Calculated properties

Pb₅Mg₂S₅Se₂ (space group No. 8), lattice fixed to that of Mg₂Cd₅S₅Se₂ / PBEsol / median photon energy hν for optical transitions 3.058 eV
O (space group Cmcm) / rev-vdW-DF2 / median photon energy hν for optical transitions 2.134 eV
tetragonal SrSnO3 (space group I4/mcm), -3.6% uniaxial strain along [110], other dimensions held / r2SCAN / median photon energy hν for optical transitions 9.948 eV / strain energy per atom 17.07 meV atom⁻¹ / applied uniaxial stress (σ > 0 for tension) -11.40 GPa
CuNaSe (space group No. 67), -1% (001) biaxial strain / PBEsol / median photon energy hν for optical transitions 4.644 eV / strain energy per atom 0.292 meV atom⁻¹ / average in-plane stress (tensile positive) -0.197 GPa
tetragonal GaAgS₂ / HSE06 / median photon energy hν for optical transitions 7.165 eV
Cu2B2S3Se (space group Pc) / AM05+U / median photon energy hν for optical transitions 5.500 eV
AgH₄WNSe₄ (space group No. 82) / TASK / median photon energy hν for optical transitions 4.738 eV
SiC₂N₄ (space group No. 224), (111) in-plane biaxial strain of +3.6%, no out-of-plane cell relaxation / GW (G0W0 from HSE06) / median photon energy hν for optical transitions 9.780 eV
ZrSe₃ (space group No. 11), +3% (001) biaxial strain / LAK / median photon energy hν for optical transitions 4.634 eV
high-pressure clinoenstatite (MgSiO3) (space group C2/c), +1% biaxial strain in the (100) plane / r2SCAN / median photon energy hν for optical transitions 13.57 eV / strain energy per atom 1.259 meV atom⁻¹ / average in-plane stress (tensile positive) 2.319 GPa
CdPb₄Te₅ (space group No. 139) / PBEsol / median photon energy hν for optical transitions 1.851 eV
cubic antiperovskite Ca₃GeO / SCAN (remark: doubtful) / median photon energy hν for optical transitions 2.238 eV